DFT results

Al on the W site at the (103)[010] symmetric tilt grain boundary in C11b WSi2, area per solute atom of 1.00 nm² by GGA-PBEsol (remark: not checked against measurements) -> impurity segregation energy at the most favourable site with respect to a substitutional lattice site in bulk WSi2 (negative = exothermic) -0.88 eV
As substituting for Si at the coincidence interface of tetragonal WSi2(110) with Ta-terminated WC-type TaN(0001), substituting on the most open Si site, one solute atom per 0.71 nm², matched at 4:9 surface cells, rotated by 0.2°, TaN strained by 3.1% and 2.3% by r²SCAN (remark: not checked against measurements; an idealized interface, with no sites tried inside the TaN) -> segregation energy E_seg (zero: solute substituting in bulk WSi2, negative: bound) -0.14 eV
Si-site Ru substitution at the coincidence interface joining tetragonal WSi2(110) to Si-terminated 3C-SiC(111), substituting on the most open Si site, one solute atom per 0.71 nm², matched at 4:9 surface cells, rotated by 0.2°, SiC strained by -1.7% and -2.5% by r²SCAN (remark: not checked against measurements; an idealized interface, with no sites tried inside the SiC) -> segregation energy E_seg (zero: solute substituting in bulk WSi2, negative: bound) -3.28 eV